Computed values

LDA gives monoclinic BiTl2AsTe4 (#10) an E_f of -0.16 eV/atom.

TM gives TaAsSe (Pbcm) an E_f of -0.45 eV/atom.

PBEsol gives monoclinic La6N4SeS (#12) an E_f of -1.65 eV/atom.

PET-OMat-S+D3(BJ) (machine-learned potential) gives Sc2GeS4 (R-3m) an E_f of -0.87 eV/atom.

SevenNet-0 (machine-learned potential) predicts that cubic ReHf (#221) has an E_f of -0.36 eV/atom.

MS-B86bl predicts that half-Heusler BiPdSc has an E_f of -0.91 eV/atom.

PBEsol gives Ga4AlN4Sb (Imm2) an E_f of -0.33 eV/atom.

PBEsol gives orthorhombic WZr3N4 (#25) an E_f of -1.47 eV/atom.

HSE06 gives monoclinic Fe2SnI6 (#12) (remark: doubtful: it includes the strain energy of another functional's geometry) an E_f of -0.67 eV/atom.

PBEsol predicts that SrHfP2O8 (P-3) has an E_f of -2.89 eV/atom.

r2SCAN gives Nb4N2PAs (P-6m2) an E_f of -0.93 eV/atom.

r²SCAN+D4 gives cubic Cu8Se3O (#216) an E_f of 0.06 eV/atom.